Computed values

r2SCAN predicts that La2RhPt7P (Amm2) has an Im ε_inter at ħω = 0.5 eV of 55, an Im ε_inter at ħω = 0.75 eV of 41, an Im ε_inter at ħω = 1 eV of 40, an Im ε_inter at ħω = 1.25 eV of 40, an Im ε_inter at ħω = 1.5 eV of 35 and an Im ε_inter at ħω = 2 eV of 25.
r2SCAN gives MgIrPtZn (F-43m) an Im ε_inter at ħω = 3 eV of 9.1 and an Im ε_inter at ħω = 5 eV of 6.3.
r²SCAN+rVV10 gives SnBiP (C2/m) a mean Bader atomic volume of tin of 27.0 Å³, a mean Bader atomic volume of bismuth of 32.6 Å³ and a mean Bader atomic volume of phosphorus of 21.0 Å³.
r2SCAN gives Mg5Pt4Au (P4/mmm) a Pt-5d N(EF) per eV per Pt atom of 0.11 and an Au-5d N(EF) per eV per Au atom of 0.054.
r2SCAN predicts that LaScPt2Ga2 (P-3m1) has a dNN(Pt–Ga) of 2.56 Å, a dNN(Sc–Ga) of 2.91 Å and a dNN(La–Pt) of 3.31 Å.
r2SCAN predicts that CaPt3Ge (P4mm) has an absorption cross section per unit volume of a small sphere in water from 400 to 700 nm of 16 μm²/μm³ and an absorption cross section per unit volume of a small sphere in water from 700 to 1350 nm of 4.0 μm²/μm³.
r2SCAN predicts that Ca3TiNb3N8 (R-3m) has a per-atom electron population of the occupied Ti(3d) states of 2.2, an occupied Ti 3d band center relative to the Fermi level of -4.01 eV, a per-atom electron population of the occupied Nb(4d) states of 2.9, an occupied Nb 4d band center relative to the Fermi level of -4.69 eV, a per-atom electron population of the occupied N(2p) states of 4.3 and an occupied N 2p band center relative to the Fermi level of -3.82 eV.
r²SCAN+rVV10 predicts that Sr2YAlTe5 (Cmc2_1) has an electron effective mass of 0.45 m0.
r2SCAN gives HfZrMnCo (F-43m) a highest spin moment in any atom-centred sphere of 1.26 μB.
r2SCAN predicts that Ca2TiPt4Ga3 (P-4m2) has a ρλ along the worst axis of 72.6 ×10⁻¹⁶ Ω m².
r2SCAN predicts that ScPt3Ga2 (P6_3/mmc) has a per-atom electron population of the occupied Sc(3d) states of 1.7, an occupied Sc 3d band center relative to the Fermi level of -2.97 eV, a per-atom electron population of the occupied Pt(5d) states of 9.0, an occupied Pt 5d band center relative to the Fermi level of -4.03 eV, a per-atom electron population of the occupied Ga(4s) states of 1.2 and an occupied Ga 4s band center relative to the Fermi level of -7.64 eV.
r2SCAN predicts that Cu7Zn4Al (P-1) (remark: metallic, and in good metals electrons carry most of the heat) has a B/G of 3.21, a compressional wave velocity of 4.87 km/s, a speed of sound (transverse waves) of 2.29 km/s, an average acoustic velocity of 2.57 km/s, a Debye temperature of 332 K and a minimum lattice contribution to the thermal conductivity of 0.98 W m-1 K-1.